Calculated properties

| compound | space group | system | theory | calculated Eg [eV] | experiment |
|---|---|---|---|---|---|
| CaIrSn3 | I4mm | (100) surface, 7.1 Å film | HSE | 0.00 | - |
| TiPt | - | (110) thin film, around 8 angstroms thick, outermost platinum swapped out for palladium | HISS | 0.00 | - |
| Hf2ZrCN2 | #71 | (100)-oriented surface, slab thickness = 9.7 Å | optB88-vdW | 0.00 | - |
| MgMnAu2 | #123 | (110)-oriented surface, slab thickness = 4.5 Å | HSE | 0.00 | - |
| YCuPb | - | (10-10) thin film, around 8 angstroms thick, outermost copper swapped out for nickel | HSE | 0.00 | - |
| Ti3Ru3Ni2Al2 | Amm2 | (010) surface, 8.3 Å film | vdW-DF2 | 0.00 | - |
| CaCl2 | P42/mnm | (101) surface, 6.9 Å film | HSE | 6.29 | bulk CaCl2 (Pnnm): band gap = 10.5 eV (single crystal, XPS and quantum yield) |
| Mg2C | Fm-3m | - | GGA-PBEsol | 0.69 | - |